First-principles data

Mo(110)-(2×1)-O (θ = 1/2, 3-fold hollow sites), Si atom (in SiH3; bonded to 3 H, and to O of the surface) of the adsorbed product of the step SiH3(NiPr2) → SiH3* + NiPr2*, adsorption density 0.89 nm⁻²; PBEsol ΔSCF on r²SCAN+rVV10 geometries (remark: not checked against measurements; the product may have lower forms); core-level Si 2p3/2 binding-energy shift (relative to Si bonded to 3 H and N in gaseous SiH3(NiPr2), after adding the adsorbate-free surface's work function) 0.05 eV
clean Co(0001), Si atom (in C5H16NSi2; bonded to N and 2 C, and to Co of the surface) of reacted SiMe3(NHSiMe3) (split into C5H16NSi2 (on Co) and CH3 (on Co)), adsorption density 0.68 nm⁻²; RPBE ΔSCF on r²SCAN+rVV10 geometries (remark: not checked against measurements; other products may be lower); core-level Si 2p3/2 binding-energy shift (relative to Si bonded to N and 3 C in gaseous SiMe3(NHSiMe3), after adding the adsorbate-free surface's work function) -1.11 eV